Computed values

Calculations on LaC4 in C2/m with r²SCAN+rVV10 yield a net magnetization of 0.00 μB per atom.

Calculations on a P-for-S substitution (P_S) in Cs2PdSi5S12 in I4/mcm with r²SCAN, against HSE06's band edges yield an acceptor level above the VBM of 1.39 eV and a depth ΔE of the deepest defect level from the closer of E_c and E_v of 1.39 eV.

Calculations on Ni3In2Sn in P6/mmm with r²SCAN yield an atomic volume of 17.0 Å3/atom.

Calculations on Ti4Bi3O2 in P4/mmm (no spin) with r²SCAN yield a ΔE_f of -1.25 eV/atom.